Computed values

Crystal & Space group & Case & Method & Result \\
\hline
pyrochlore Ti$_2$Y$_2$O$_7$ & No. 227 & Cl$_{\mathrm{i}}$ defect & the study of a defect (r2SCAN, against HSE06's band edges) & mid-gap defect formation energy in the most favourable chemical-potential limit 4.18 eV; E$_f$(Cl_i) at E$_F$ = E$_{VBM}$ + E$_g$/2 with μ_Cl at its elemental value 2.98 eV \\
orthorhombic CaGeOSe$_2$ & No. 19 & As$_{\mathrm{Se}}$ defect & the study of a defect (r2SCAN+rVV10, against HSE06's band edges, with one trapped carrier's self-interaction removed) & mid-gap defect formation energy in the most favourable chemical-potential limit 1.63 eV \\
orthorhombic LaTeBr & No. 62 & Se$_{\mathrm{Br}}$ defect & the study of a defect (r2SCAN+rVV10, against HSE06's band edges) & mid-gap defect formation energy in the most favourable chemical-potential limit 0.37 eV \\
ZnSc2Se4 & Fd-3m & interstitial H & the study of a defect (r2SCAN+rVV10, against HSE06's band edges) & mid-gap defect formation energy in the most favourable chemical-potential limit 1.36 eV \\
sulvanite-type TaCu$_3$S$_4$ & - & P$_{\mathrm{S}}$ defect & the study of a defect (r2SCAN, against HSE06's band edges) & mid-gap defect formation energy in the most favourable chemical-potential limit 0.95 eV \\
tetragonal magnesium phosphide Mg$_3$P$_2$ & No. 137 & Li$_{\mathrm{Mg}}$ defect & the study of a defect (r2SCAN, against HSE06's band edges, with one trapped carrier's self-interaction removed) & mid-gap defect formation energy in the most favourable chemical-potential limit 0.88 eV \\
InSe & C2/m & interstitial H & the study of a defect (r2SCAN+rVV10, against HSE06's band edges) & mid-gap defect formation energy in the most favourable chemical-potential limit 1.27 eV \\
orthorhombic GeSi$_2$C$_3$ & No. 36 & H$_{\mathrm{i}}$ defect & the study of a defect (r2SCAN, against HSE06's band edges) & mid-gap defect formation energy in the most favourable chemical-potential limit 3.10 eV \\